a slab model of the monoclinic Hf$_{0.5}$Zr$_{0.5}$O$_2$ (011) surface (P21/c, free-standing, 10 cation layers) (Hf planes alternating with Zr planes, no capping or adsorbates) was studied in r2SCAN+rVV10 (remark: not checked against measurements), where its mean interplanar spacing of cation planes 1 and 2 over both film surfaces, indexed from each surface inwards equals 1.270 Å, its mean interplanar spacing of cation planes 2 and 3 over both film surfaces, indexed from each surface inwards equals 2.272 Å, its mean interplanar spacing of cation planes 3 and 4 over both film surfaces, indexed from each surface inwards equals 1.493 Å, its mean interplanar spacing of cation planes 4 and 5 over both film surfaces, indexed from each surface inwards equals 2.165 Å and its mean interplanar spacing of cation planes 5 and 6 over both film surfaces, indexed from each surface inwards equals 1.520 Å.